| compound | system | theory | remark | areal number density of film Hf to electrode Nb contacts [per nm²] | minimum distance between Hf in the film and Nb in the electrode [Å] | average Hf(film)–Nb(electrode) contact distance [Å] |
|---|---|---|---|---|---|---|
| short-circuited NbN(111)/Hf0.5Zr0.5O2(001)/NbN(111) capacitor with a polar Pca2_1 film and N-terminated electrodes | 8 cation planes thick, ordered alloy, rock-salt NbN strained to fit the film, abrupt single-domain model, polarization counted from cubic fluorite, at the interface that the polarization points away from | r2SCAN+rVV10 | not checked against measurements; an electrode reconstructed; the film reconstructed here | 6.3 | 3.57 | 3.78 |